First-principles data

Crystal & Symmetry & System & Method & Result \\
\hline
barium zinc oxide BaZnO2 & Cmcm & pressure: 15 GPa & PBEsol & softest optical mode frequency at q = 0 (negative if unstable) 109.1 cm-1; lattice thermal conductivity (κxx + κyy + κzz)/3 at 300 K 8.258 W/(m·K); mean κ_lat of the monoisotopic crystal at T = 300 K 8.354 W/(m·K) \\
ScIr3Al2 intermetallic & P4/mmm & - & PBEsol & softest optical mode frequency at q = 0 (negative if unstable) 89.60 cm-1; phonon-induced electrical resistivity parallel to the basal plane at 300 K 6.729 μΩ-cm; e-ph resistivity at 300 K (I ∥ c) 17.89 μΩ-cm; electron-phonon coupling constant λ 0.193; conduction-electron mean free path at 300 K 46.87 nm \\
AsCu3Se2Te2 & C2 & uniaxial [001] strain of +3% & SevenNet-l3i5 (machine-learned potential) & softest optical mode frequency at q = 0 (negative if unstable) 45.27 cm-1 \\
Sc2ZrIn intermetallic & P4/mmm & ε_biax = +2% in the (001) plane, all other strains zero & LDA & softest optical mode frequency at q = 0 (negative if unstable) 104.1 cm-1 \\
SrYCuSe3 & Cmcm & - & HSE06 & softest optical mode frequency at q = 0 (negative if unstable) 47.10 cm-1 \\
Zn2BN2Cl & C2/c & - & r²SCAN & softest optical mode frequency at q = 0 (negative if unstable) 72.41 cm-1; average ε∞ 4.075; n∞ (orientational average) 2.019 \\
MgZnSi2Sb3P & P1 & +0.8% uniaxial strain along [001] & PBEsol & softest optical mode frequency at q = 0 (negative if unstable) 52.39 cm-1 \\
Au3CuAg2 intermetallic & C2/m & - & HSE06 & softest optical mode frequency at q = 0 (negative if unstable) 64.79 cm-1 \\